Computed values

## amorphous WO₃ network, one H2 molecule
PBE0-D3(BJ) on r2SCAN+rVV10 geometries results
remark: not checked against measurements; a learned potential made the glass; its cells are open ones, with large voids; in some cells a lower path may be missing, or a structure isn't fully relaxed, or the top is approximate, as no saddle converged
median diffusion activation energy ED (3 cells, maximum along the most favourable pathway through the glass, measured from the most stable site): 0.07 eV

## amorphous GeSe₂ network, one CO molecule, at one supercell's bottleneck, with a closest C–Se contact of 2.56 Å and its centre 2.44 Å from the nearest atom of the empty host
r2SCAN+rVV10 results
remark: not checked against measurements; a learned potential made the glass; a lower path may be missing; counted from a lower form of the glass
diffusion barrier (highest point on the lowest-barrier path through the glass, relative to the lowest-energy site): 1.08 eV